First-principles data

SiO<sub>2</sub>(101) (α-cristobalite, 4.9 single silanols/nm²), band of the symmetric C-H stretch of CH3 bonded to C (one mode per cell) at the reacting site after the step O-MoCl4* + BEt3 → O-MoEtCl3* + BEt2Cl (earlier: MoCl5 binds at O-H and loses Cl as HCl), A<sub>cell</sub> = 1.6 nm² / rev-vdW-DF2 (remark: the product may have lower forms) / bond length averaged over the stretching bonds 1.105 angstrom